First-principles data

r²SCAN-D4//ωB97X-D3(BJ) gives gaseous ZnEt(tBu) (name: (tert-butyl)(ethyl)zinc) (remark: this method's mean absolute error is over its lab check's limit) a vertical IP of 7.78 eV.
r²SCAN+rVV10 gives WCl5/fluorinated m-HfO2(-111) (18.3 F nm⁻²) (coverage 0.76 per nm², intact) (remark: the surface is metastable, as it has a lower form; a bond of the surface opens) a shortest bond from adsorbate Cl to surface Hf of 2.49 Å, a shortest bond from adsorbate W to surface F of 2.13 Å and a largest Δr(W–Cl) upon adsorption of 0.334 Å.
r2SCAN predicts that Zn at the Σ17 (530)[001] STGB in bcc Mo (substituting on the most compressed Mo site, one solute atom per 0.87 nm²) (remark: this method missed its lab check) has an impurity segregation energy with respect to the substitutional position in bulk Mo (negative = attractive) of -0.27 eV.
ωB97M-V/SMD//B3LYP-D4 with no outer waters gives [Co(C3H6NO2)(H2O)4]⁺(aq) (octahedral, quartet, ligand bound by 1 amine N and 1 carboxyl O; ligand, in any protonation state: L-alaninate) a HOMO energy level (E_HOMO) of -9.461 eV, an E_LUMO (possibly a diffuse state) of 0.491 eV, an implicit-solvent free energy of solvation of -430.4 kJ mol⁻¹ and a dipole moment about the center of mass of 20.27 D.
dielectric-dependent range-separated hybrid r²SCAN gives an adatom of O on free-standing monolayer SnO (remark: one charge is never the lowest in HSE06 (negative U); such values missed their lab check) a (0/-) charge transition level above the VBM of 3.61 eV, a (0/-) charge transition level below the CBM of 2.01 eV, a vacuum-aligned ε(0/-1) of -3.44 eV, a (-/2-) charge transition level above the VBM of 3.13 eV, a (-/2-) charge transition level below the CBM of 2.49 eV and a vacuum-aligned ε(-1/-2) of -3.92 eV.
ωB97M-V/SMD//B3LYP-D4 gives Si-O bond cleavage in Si(CH3)3-OSi(CH3)3 by OH⁻ in aqueous solution (3 further explicit waters, etchant at 1 mol/L, associative path) (remark: this method missed its lab check) a reactant complex (RC) electronic energy relative to infinitely separated reactants of -32.3 kJ mol⁻¹, a TS1 electronic energy relative to the free reactants (Si-O bond forms) of 15.3 kJ mol⁻¹, an electronic energy of INT (adduct) relative to infinitely separated reactants of 7.3 kJ mol⁻¹, an electronic energy of TS2 (Si-O bond cleavage) relative to the separated reactants of 10.2 kJ mol⁻¹ and a ΔEel(separated reactants → product complex) of -46.4 kJ mol⁻¹.
r2SCAN gives an O atom (bonded to 3 In and 1 Ga; to 2 In and 1 Ga without the defect; 3.89 Å from the defect) at an O vacancy (charge +2; the missing O was bonded to 2 In and 2 Zn; nearest metals Zn at 2.2 Å, Zn at 2.7 Å, In at 2.9 Å, Ga at 3.1 Å and Ga at 3.1 Å) in amorphous In-Ga-Zn oxide (In:Ga:Zn = 3:1:1) (remark: not checked against measurements; a learned potential made the glass; without the cell's charged background, about 0.2 eV higher per unit of positive charge; with the core hole its sign may differ) an initial-state O 1s core-level binding energy shift relative to the O average in the defect-free film of 0.04 eV and an initial-state chemical shift of the O 1s XPS binding energy from the same atom's defect-free value of 0.25 eV.
RPBE on rescaled PBEsol geometries gives adsorbed atomic C on the (0001) surface of Ru (P63/mmc) (unreconstructed, with the B step (close-packed, with a triangular microfacet), on the vicinal (01-19) surface with terraces 10.5 Å wide on average, between A and B steps in turn, one C per 8.1 Å of step, with C at the step, bonded to 1 Ru of the step's edge, 1 Ru of the terrace and 2 Ru of the step's foot) (remark: not checked against measurements) a ΔE vs. lowest-energy terrace site of 0.27 eV.
r2SCAN gives a silver-on-gallium substitution in gallium arsenide (GaAs) (remark: the spin is unsure) a number of singly occupied orbitals in the -1 charge state of 1, a number of singly occupied orbitals in the -2 charge state of 0.0 and a μ_Ag in the PAW sphere at defect charge state q = -1 of 0.11 μ_B.
r²SCAN+rVV10 gives the reaction SiCl4(g) → SiCl3* + Cl* (dissociative adsorption) at the two atoms of one dimer (bare Si and bare Si) on Cl-terminated Si(001)-2×1 (except at the reaction site) (2.36 nm² cell) (remark: so low a frequency is only rough) a lower bound on the magnitude of the unstable-mode frequency at the transition state of 126 cm⁻¹.
CCSD(T)//ωB97X-D3(BJ) gives the gas-phase dissociative ionization e⁻ + Mn(CO) → Mn + CO⁺ + 2 e⁻ (remark: not checked against measurements) a thermochemical onset at 0 K of 14.01 eV.
LAK gives tantalum tetratelluride (TaTe4) (P4/mcc, no. 124) (r2SCAN structure) (remark: without dispersion, so weakly bound layers or chains may lie too far apart) a product of bulk resistivity and electron mean free path for current along a, with constant mean free path of 67.2 ×10⁻¹⁶ Ω m², a resistivity–mean free path product for transport along c, constant-λ approximation of 23.6 ×10⁻¹⁶ Ω m² and a ρλ product (constant mean free path, from the direction-averaged conductivity) of 41.6 ×10⁻¹⁶ Ω m².
scalar-relativistic MP2 gives an isolated Al⁰–Tl⁰ atom pair (lowest electronic state found, relative to the separate atoms) (remark: not checked against measurements; lacks spin-orbit coupling, which matters here) an interaction potential at an internuclear distance of 1.6 Å of 10.82 eV, an interaction potential at an internuclear distance of 1.8 Å of 4.366 eV, an interaction potential at an internuclear distance of 2 Å of 1.265 eV, an interaction potential at an internuclear distance of 2.2 Å of -0.206 eV and an interaction potential at an internuclear distance of 2.4 Å of -0.862 eV.
PW6B95-D3(BJ)//ωB97X-D3(BJ) predicts that the prereaction complex for the ligand exchange TaI5(g) + Al(C2H5)3(g) → Ta(C2H5)I4(g) + Al(C2H5)2I(g) (singlet) (remark: not checked against measurements) has a relative enthalpy at 298 K (vs. separated reactants) of -55.0 kJ mol⁻¹.
rev-vdW-DF2 gives a 5-atom manganese nucleus on the clean AlN(10-10) surface (unreacted with the surface) (remark: the same calculation in r2SCAN+rVV10 missed its lab check) an energy of the heaped or upright form less the flat-lying form of 0.78 eV.
r2SCAN predicts that a copper-on-aluminum substitution in rhombohedral perovskite LAO (in its lowest form at each charge) (remark: rough, as the host's stress is far from linear; not checked against measurements) has a relaxation volume in charge state 0 of 3.8 Å³.
r²SCAN with semicore states gives an O atom (bonded to 3 Ga at 1.83 to 2.11 Å) in amorphous InGaZnO4 (defect-free, quenched sample 1) (remark: such values missed their lab check; a learned potential made the glass) a NQCC C_Q for ¹⁷O of 6.07 MHz.
optB88-vdW//rev-vdW-DF2 gives W(CH) adsorbed on W(110) (remark: the same calculation in rev-vdW-DF2 missed its lab check) a formation energy E_f with respect to solid tungsten and gaseous CH4 and H2 of 1.55 eV.
r²SCAN ΔSCF on HSE06 geometries predicts that an O atom (bonded to 2 Al at 1.79 to 1.86 Å and 1 Zr at 2.06 Å; 2.9 Å from the defect's centre; 1.0 Å into the amorphous Al2O3 from the interface) at interstitial H (charge +1; at the interface) in a stack of amorphous ZrO2 film on amorphous Al2O3 (remark: atoms' shifts narrowly missed their lab check; one small model of the interface; includes this model's interface dipole) has a ΔBE(O 1s) vs. the interior mean of defect-free amorphous ZrO2 of 1.09 eV.
HSE06//r²SCAN+rVV10 predicts that Si0.5Ge0.5(100)-2×1 with one H per dimer atom, post-adsorption of 1.6 HCl/nm² (1.23 nm² cell) (remark: a rebuilt layer, which a real surface needn't reach; one random arrangement of the alloy; r2SCAN+rVV10 missed its lab check on level shifts) has a highest occupied state of the slab relative to the vacuum level of -5.63 eV and an absolute conduction band edge energy of the slab (vacuum scale) of -3.75 eV.
DLPNO-CCSD(T)/CBS//B3LYP-D4 plus ωB97M-V/SMD solvation gives the aqueous-phase H2O2 oxidation of the SiH2(SiH3)-SiH3 cluster model of Si at its Si-Si bond (3 further explicit waters, etchant at 1 mol/L, multistep oxidation) (remark: this method missed its lab check; the change with temperature is unreliable) a log10(k_Eyring/s⁻¹) per bond at 80 °C with 1 mol/L etchant of -9.5.
rev-vdW-DF2 predicts that an adlayer of atomic Cl on Mo/N-terminated β-Mo2N(001) (1.08 nm² cell) (remark: a forced packing, past saturation) has a work function of the adsorbate-covered surface at 12.0 per nm² of 5.96 eV and a mean Bader charge per adsorbate at 12.0 per nm² of -0.40 e.
RPBE ΔSCF on r²SCAN+rVV10 geometries gives a Br atom (bonded to Ti of the surface) of reacted HBr (split into Br (on Ti) and H (on Ti)) on pristine TiN(100) (coverage 0.86 per nm²) (remark: its lab check passed, but had no case like this; other products may be lower) a Br 3d5/2 core-electron binding energy (CEBE) from EF on a scale anchored to one measured line of 68.46 eV.
r²SCAN+rVV10//rev-vdW-DF2 gives *CH3CH2C(O)CHCHCHCH + *O → *CH3CHC(O)CHCHCHCH + *OH on Rh(111) (remark: not checked against measurements; the slab's lower magnetic state isn't used) a reaction energy with each species adsorbed separately of -0.29 eV.
ωB97M-V//ωB97X-D3(BJ) predicts that gaseous IrBr(CO) (name: bromo(carbonyl)iridium) has a bromine 4p content of the orbital vacated by vertical electron removal of 69 %, an iridium 5d content of the orbital vacated by vertical electron removal of 22 %, an oxygen 2p content of the orbital vacated by vertical electron removal of 4 % and a root-mean-square radius of the orbital emptied on vertical ionisation of 2.0 Å.
r²SCAN+rVV10 on rescaled rev-vdW-DF2 geometries gives substitutional W at the Mo site 1.5 Å below the Si-terminated Mo3Si(110) surface (remark: the same calculation in rev-vdW-DF2 missed its lab check on pure metals) a substitutional formation energy E_form (W supplied by solid tungsten, Mo removed to solid molybdenum) of 0.33 eV and a segregation energy E_seg with respect to the same type of site at a depth of 4.1 Å (negative if this site is favoured) of -0.04 eV.
r²SCAN on HSE06 geometries predicts that a nitrogen-on-oxygen substitution neighboring a phosphorus-on-silicon substitution in quartz (silica) (P3221, no. 154) (charge +1, spin 1/2, about C1 symmetry, nucleus: O with 1 P at 1.53 Å and 1 Si at 1.68 Å, 2.53 Å from the atom with the most spin) (remark: in a test radical the isotropic part was over 25% off the all-electron value) has a ¹⁷O Fermi contact term of -4.68 MHz and an anisotropic ¹⁷O hyperfine coupling constant b (A∥ = a + 2b) of -8.08 MHz.
transition-state theory on HSE06-D3(BJ)//r²SCAN+rVV10 predicts that SiH4 adsorbed on a-Al2O3 slab with 7.2 surface OH per nm² (1.11 nm² cell) (remark: not checked against measurements; includes a surface proton's move; one patch of a glass that a learned potential made; the slab has a lower form) has a molecular desorption activation energy from the local Arrhenius slope at 250 °C of 0.40 eV, a log10 of the rate coefficient for molecular desorption in s⁻¹ at 150 °C of 9.9, a log10 of the rate coefficient for molecular desorption in s⁻¹ at 250 °C of 10.8, a log10 of the rate coefficient for molecular desorption in s⁻¹ at 350 °C of 11.4 and a log10 of the rate coefficient for molecular desorption in s⁻¹ at 450 °C of 11.8.
CCSD(T)//ωB97X-D3(BJ) gives the gas-phase dissociative electron attachment e⁻ + GeMeF2 → GeF2 + CH3⁻ (remark: not checked against measurements) a thermochemical onset at 0 K of 0.93 eV.
HSE06-D3(BJ)//r²SCAN+rVV10 gives the reaction N-H* + Ru(EtCp)2 → N-Ru(EtCp)* + EtCpH (Ru(EtCp)2 = bis(ethylcyclopentadienyl)ruthenium) at a full inhibitor layer of methanesulfonic acid (bound by MeSO3H + NH2* → CH3SO3* + NH3; 3.4 per nm²) on amorphous Si3N4 with 4.3 NH2 and 4.3 NH per nm² (1.16 nm² cell) (remark: not checked against measurements; its edge-sharing tetrahedra may be unusually reactive; one patch of a glass that a learned potential made; the slab has a lower form) an E(adsorbed products) − E(separated reactants) of 2.76 eV and an E(separated products) − E(separated reactants) of 3.10 eV.
TASK on r²SCAN geometries predicts that P-doped SnO2 (P42/mnm, 4.17% of Sn sites substituted, 1.1×10²¹ cm⁻³) (periodic array of neutral dopants, at the undoped r2SCAN lattice, no spin-orbit coupling) (remark: the same calculation in HSE06 missed its lab check) has a rigid-band blue shift of the absorption edge of the undoped host at the same electron density of 1.405 eV, a m*_opt (undoped host, rigid bands, same electron concentration) of 0.414 mₑ and an unscreened plasmon energy of the undoped host at matched electron density in the rigid-band approximation (RBA) of 1.96 eV.
r²SCAN-D4//ωB97X-D3(BJ) gives gaseous Ir(dmae) (name: (2-dimethylaminoethoxo)iridium) a ΔE_elec(triplet − singlet) of 0.23 eV.